Calculated properties

Within DFT (LDA), Ca3Zn (space group Pm-3m) is found to have a DOS within ~0.2 eV of E_F of 1.272 states/eV per atom.